Calculated properties

Within LAK on r2SCAN geometries, an In atom (neighbours O at 2.14, 2.16, 2.19, 2.20 and 2.20 Å; H at 1.92 Å; nearest metal In at 3.12 Å; 1.92 Å from the defect) at an O vacancy holding one H (charge -1; as H on metal; the missing O was bonded to 3 In and 1 Ga; nearest metals In at 2.1 Å, In at 2.3 Å, Ga at 2.4 Å, In at 2.6 Å and Ga at 3.7 Å) in glassy InGaZnO4 (remark: such values missed their lab check, which had only other elements; a learned potential made the glass; metals trap two of the electrons, and in HSE06 such forms are almost never as stable as charge +1) is found to have a ¹¹⁵In NQCC (C_Q) of 92 MHz and a quadrupolar asymmetry parameter ηQ of 0.69.